Computed values

Pt₆TeSe₁₀S, two-dimensional structure by PET-OMat-S (machine-learned potential) → formation energy from the elements -0.39 eV atom⁻¹
In₂GaSe₃, two-dimensional structure by GGA-PBEsol → formation energy from the elements -0.48 eV atom⁻¹
WMoTe4 (C2/m), sheet, 1 layer by r²SCAN (remark: doubtful: it includes the strain energy of another functional's geometry) → formation energy from the elements -0.20 eV atom⁻¹
La₄CrWO₁₂ (Amm2) by r²SCAN (remark: doubtful: it includes the strain energy of another functional's geometry) → formation energy from the elements -3.10 eV atom⁻¹